| crystal | symmetry | case | theory | remark | ²⁹Si isotropic hyperfine coupling constant [MHz] | axial component b of the ²⁹Si hyperfine tensor (A∥ = a + 2b) [MHz] |
|---|---|---|---|---|---|---|
| 4H-SiC | P63mc | B on C's site next to Ga on Si's site, 4H polytype, charge -1, spin 1/2, on the hexagonal site of Si and the quasi-cubic site of C, about Cs symmetry, nucleus: Si with 3 C at 1.89 to 1.90 Å and 1 B at 1.91 Å, 1.91 Å from the atom with the most spin, mean of 2 alike | PBEsol on HSE06 geometries | the isotropic part lacks core polarization | 11.8 | -2.09 |